Calculated properties

1. β-Ga2O3 in C2/m, No. 12, Mn on the Ga site (Mn_Ga), charge 0, spin 2, on the Ga site with 6 O at a mean 2.00 Å, about C1 symmetry, nucleus: Ga with 4 O at 1.83 to 1.87 Å, 3.31 Å from the atom with the most spin: DD-PBE0 on HSE06 geometries quadrupole coupling eQVzz/h of ⁶⁹Ga 15.8 MHz, net spin on the atom (in its Voronoi cell) 0.004 electrons
2. wurtzite GaN in P63mc, No. 186, N vacancy (V_N), charge +2, spin 1/2, about C3v symmetry, nucleus: Ga with 3 N at 1.89 to 1.90 Å, with the most spin, mean of 3 alike: PBEsol on HSE06 geometries (remark: this charge is never the stable one) quadrupole coupling eQVzz/h of ⁶⁹Ga 80.6 MHz, net spin on the atom (in its Voronoi cell) 0.148 electrons